At the HSE06 hybrid DFT level, KTlSe2 [I4/mcm] shows a bulk modulus B of 20 GPa.
At the PET-OMAD-S (machine-learned potential) level, Al8PNAs2Bi2Sb2 [#6] shows a bulk modulus B of 40 GPa.
According to PET-OMat-S (machine-learned potential), CuAg5Sn2Sb2 [Pm] has a bulk modulus B of 66 GPa.
At the PET-OMat-S (machine-learned potential) level, TiVC [I41md] shows a bulk modulus B of 160 GPa.
At the DFT (PBEsol) level, Zr4PdPt3In8 [#139] shows a bulk modulus B of 124 GPa.
According to MACE-MPA-0 (machine-learned potential), BaSr2Pd [#63] has a bulk modulus B of 20 GPa.
According to PET-OMAD-S+D3(BJ) (machine-learned potential), Ge5C3 [#121] has a bulk modulus B of 143 GPa.
According to r2SCAN meta-GGA, RuBiPb [Fdd2] has a bulk modulus B of 80 GPa.
At the DFT (PBEsol) level, CuCd2AlSe4 [#82] shows a bulk modulus B of 62 GPa.
According to PET-OMat-S (machine-learned potential), In2AuCoSb2 [#166] has a bulk modulus B of 80 GPa.
At the HSE12s level, Ti4C2SnPb [#10] shows a bulk modulus B of 141 GPa.
At the SevenNet-l3i5 (machine-learned potential) level, RuAg6IrPd [#44] shows a bulk modulus B of 118 GPa.
According to DFT (PBEsol), MgSnZn2O4 [#8] has a bulk modulus B of 92 GPa.
At the DFT (PBEsol) level, GaAlNP [#31] shows a bulk modulus B of 114 GPa.
According to DFT (PBEsol), MnP-type PdSi [Pnma] has a bulk modulus B of 171 GPa.
At the DFT (PBEsol) level, cubic cesium silver iron chloride (remark: not the ground state) shows a bulk modulus B of 36 GPa.